Calculations on trigonal MnZrI6 in P-31c with r2SCAN+U+rVV10 yield a net magnetic moment of 0.00 μB/atom.
With r2SCAN+U+rVV10, we obtain for Tl2SrVCl6 in R-3 a net magnetic moment of 0.00 μB/atom.
Calculations on monoclinic CoGa2I8 in C2/m with r2SCAN+U+rVV10 yield a net magnetic moment of 0.00 μB/atom.
With r2SCAN+U, we obtain for Ce2O3 in Ia-3 a net magnetic moment of 0.40 μB/atom.
Calculations on TaVPd14 in P4/mmm with r2SCAN meta-GGA yield a net magnetic moment of 0.00 μB/atom.
Calculations on monoclinic BaMnF5 in C2/c with r2SCAN+U yield a net magnetic moment of 0.00 μB/atom.
With r2SCAN+rVV10, we obtain for rhombohedral AgTi3Te6 in R-3 a net magnetic moment of 0.00 μB/atom.
With r2SCAN meta-GGA, we obtain for monoclinic CuMg4O5 in C2/m a net magnetic moment of 0.00 μB/atom.
With r2SCAN+U, we obtain for triclinic CuSbO3F in P-1 a net magnetic moment of 0.00 μB/atom.
With r2SCAN meta-GGA, we obtain for tetragonal Sc4CoGa3 in P4/mmm a net magnetic moment of 0.00 μB/atom.
With r2SCAN+U, we obtain for monoclinic La2CoHfO6 in P21/c a net magnetic moment of 0.00 μB/atom.
With r2SCAN meta-GGA, we obtain for PbTa3(PO4)6 in R3 a net magnetic moment of 0.03 μB/atom.